DFT results

With HSE06 on r2SCAN geometries, we obtain for an In atom (neighbours O at 2.12, 2.17, 2.21, 2.28 and 2.39 Å; H at 1.95 Å; nearest metal Ga at 3.07 Å; 1.95 Å from the defect) at an O vacancy holding two H (charge +1; as two H on metals; the missing O was bonded to 1 In and 3 Zn; nearest metals Zn at 1.8 Å, In at 2.0 Å, Zn at 2.1 Å, Zn at 3.0 Å and Zn at 3.1 Å) in low-density a-InGaZnO4 (ρ = 4.75 g/cm³) (remark: a learned potential made the glass; the structure isn't a minimum in HSE06; this form is never the stable one in HSE06) a net s spin on the atom (in its PAW sphere) of 0.007 electrons, a net p spin on the atom (in its PAW sphere) of 0.009 electrons and a net d spin on the atom (in its PAW sphere) of 0.004 electrons.